First-principles data

With PBEsol+U, we obtain for stannite Cu2ZnSiS4 [I-42m] an electron effective mass of 0.23 m_e.

Calculations on Ga2B3P5 [Imm2] (-1.2% uniaxial strain along [001]) with r²SCAN yield an electron effective mass of 0.36 m_e.

Calculations on ZrTi3O8 [C222] (+3% uniaxial strain along [001]) with LDA yield an electron effective mass of 0.60 m_e.

With GGA-PBE, we obtain for MgZn₂O₃ [P3m1, No. 156] an electron effective mass of 0.21 m_e.

With GGA-PBEsol, we obtain for Ba3WO6 [R-3] (+1.6% biaxial strain in the (0001) plane) an electron effective mass of 1.01 m_e.

Calculations on SiGe9 [Imm2] with SCAN (remark: doubtful) yield an electron effective mass of 0.12 m_e.

Calculations on SnGe2SiO8 [Imm2] (at 8 GPa) with vdW-DF-C09 yield an electron effective mass of 0.27 m_e.

With GGA-PBEsol, we obtain for W₂MoO₉ [Cmmm, No. 65] (under biaxial strain of +1% in the (010) plane) (remark: doubtful: the gap is so narrow that the bands may be inverted) an electron effective mass of 0.22 m_e.

Calculations on Sr₂CaTi₃O₉ [P4/mmm, No. 123] (at 6 gigapascals) with LAK yield an electron effective mass of 0.60 m_e.

With TPSS, we obtain for CuBiF₄ [R-3m, No. 166] an electron effective mass of 0.89 m_e.

With vdW-DF-cx, we obtain for Ba4Zr3SnO12 [P4/mmm] (-1% biaxial strain in the (001) plane) an electron effective mass of 0.57 m_e.

With GGA-PBEsol, we obtain for MgZn₂Te₃ [P3m1, No. 156] an electron effective mass of 0.10 m_e.

Calculations on proustite (Ag₃AsS₃) (uniaxial strain ε = -1.5% along [0001]) with LDA yield an electron effective mass of 0.45 m_e.

With GGA-PBEsol, we obtain for ZrS₂ [Pca2₁, No. 29] (uniaxial strain ε = +1.5% along [100]) an electron effective mass of 0.79 m_e.

With PBE+rVV10L, we obtain for PbGeTi2O6 [I4mm] (-2% biaxial strain in the (001) plane) (remark: doubtful) an electron effective mass of 1.29 m_e.

Calculations on Cd₄Be₂S₃Se₃ [P3m1, No. 156] with rSCAN yield an electron effective mass of 0.19 m_e.

With GGA-PBE, we obtain for ScInGa₂O₆ [R3, No. 146] (under biaxial strain of +1.5% in the (0001) plane) an electron effective mass of 0.28 m_e.

With GGA-PBE, we obtain for HfCl₄ [P2/c, No. 13] (remark: doubtful) an electron effective mass of 3.24 m_e.

Calculations on Na₃LiZn₂S₄ [Imm2, No. 44] (uniaxial strain ε = +1.6% along [100]) with GGA-PBE yield an electron effective mass of 0.23 m_e.

With LDA, we obtain for a two-dimensional crystal of ZnBi₂Te₄ (under an in-plane biaxial strain of +2.4%) (remark: doubtful) an electron effective mass of 0.23 m_e.

Calculations on SnSSe [P3m1] (+2.4% uniaxial strain along [1-100]) with PBE+D3(BJ) yield an electron effective mass of 0.32 m_e.

Calculations on ZrSi3C4 [P3m1] with GGA-PBEsol yield an electron effective mass of 0.23 m_e.

Calculations on ordered SnS₀.₅Se₀.₅ [Amm2, No. 38] with r2SCAN+rVV10 yield an electron effective mass of 0.22 m_e.

Calculations on alpha-NaVO₃ (under biaxial strain of -1% in the (001) plane) with GGA-PBE (remark: doubtful) yield an electron effective mass of 5.39 m_e.